DFT results

compound & system & functional & remark & result \\
\hline
methylated amorphous SiO2 (a model of SiOCH), with 2.8 Si-CH3 and 1.4 OH per nm², carrying the product of O-H* + Mo(C6H6)2 → O-Mo(C6H6)(C6H6·H)* & reaction Mo(C6H6)(C6H6·H)* + H2 → MoH(C6H6)* + C6H6·H2, 1.45 nm² supercell & rev-vdW-DF2//r2SCAN+rVV10 & not checked against measurements; a lower path may exist; one patch of a glass that a learned potential made; the slab may have a lower form & activation barrier (from the adsorbed state) 0.88 eV; transition-state energy (relative to the separated reactants) 0.82 eV \\
OH-terminated amorphous HfO$_2$ (6.7 OH nm⁻²) & tris(cyclopentadienyl)lanthanum adsorbed on a full inhibitor layer of (dimethylamino)trimethylsilane (bound by SiMe3(NMe2) + H* → SiC3H9* + C2H7N; 2.5 per nm²), 10 Pa gas pressure, 1.19 nm² cell & transition-state theory on rev-vdW-DF2//r2SCAN+rVV10 & not checked against measurements; one patch of a glass that a learned potential made; with estimated vibrations & log10 of the equilibrium fractional coverage by the intact molecule, ignoring reactions (250 °C) -5.5 \\
clean W(110) surface & reaction WF6 → WF5* + F*, 10 Pa gas pressure, 1.13 nm² cell & transition-state theory on rev-vdW-DF2//r2SCAN+rVV10 & this method missed its lab check on sticking probabilities; a lower, reacted state exists & Arrhenius activation energy of the reaction from the adsorbed state (250 °C) 0.08 eV; log10 of the rate constant of the reaction from the adsorbed state in s⁻¹ (250 °C) 11.5; log10 of the reverse rate constant in s⁻¹ (250 °C) -2.0; log10 of the reaction probability per collision (250 °C) 0.0 \\
clean Cu(111) surface & reaction Ir(MeCp)(chd) → C12H14Ir* + H* (by C-H scission; Ir(MeCp)(chd) = (1,3-cyclohexadiene)(methylcyclopentadienyl)iridium), 10 Pa gas pressure, 0.88 nm² cell & transition-state theory on rev-vdW-DF2//r2SCAN+rVV10 & this method missed its lab check on sticking probabilities; assumes that the H is carried off; with estimated vibrations & log10 of the net rate per site in s⁻¹, ignoring competing reactions (150 °C) -4.9; log10 of the net rate per site in s⁻¹, ignoring competing reactions (250 °C) -4.2; log10 of the net rate per site in s⁻¹, ignoring competing reactions (350 °C) -3.6; log10 of the net rate per site in s⁻¹, ignoring competing reactions (450 °C) -3.2 \\
TiN(100) (clean surface) & reaction [C2H5S]* + Ru(EtCp)2 → EtCp* + [C2H5S]Ru(EtCp) (Ru(EtCp)2 = bis(ethylcyclopentadienyl)ruthenium) at a full inhibitor layer of diethyl disulfide (bound by Et2S2 → 2 C2H5S*; 2.8 per nm²), 1.78 nm² supercell & rev-vdW-DF2//r2SCAN+rVV10 & not checked against measurements; from a constrained structure, not a true saddle; its electronic state is in doubt & activation barrier (from the adsorbed state) 5.37 eV \\
clean Ru(0001) surface & tricarbonyl(trimethylenemethane)ruthenium adsorbed on a full inhibitor layer of octylphosphonic acid (bound by OctPO3H2 → PC8H18O3* + ½ H2; 5.7 per nm²), 10 Pa gas pressure, 1.57 nm² cell & transition-state theory on r2SCAN+rVV10 & not checked against measurements; with estimated vibrations & log10 of the equilibrium fractional coverage by the intact molecule, ignoring reactions (250 °C) -11.2 \\